Simulation summary

We ran G0W0 with spin-orbit coupling on Ba2HfSiO6 [Fm-3m, #225] and found that its calculated band gap is 6.27 eV. We ran DFT (r2SCAN) on ZrAuGa [P-6m2, #187] and found that its calculated band gap is 0.00 eV. We ran GW (G₀W₀@r2SCAN) on Cs2Pd3Se4 [Fmmm, #69] (start: r²SCAN) and found that its calculated band gap is 2.05 eV. We ran hybrid DFT (HSE06) on Sr2FeCrO8 [P-1] and found that its calculated band gap is 3.37 eV. We ran hybrid DFT (HSE06) on AlNbO3 [Cm, #8] and found that its calculated band gap is 2.32 eV. When NdZnPO [P4/nmm, #129] is calculated with hybrid DFT (HSE06) (remark: 4f levels left out), the calculated band gap is 1.71 eV. We ran hybrid DFT (HSE06) on La2SiF2 [P-3m1] and found that its calculated band gap is 0.49 eV. We ran hybrid DFT (HSE06) on Sm3BeAlO7 [P63, #173] (remark: 4f levels left out) and found that its calculated band gap is 6.38 eV.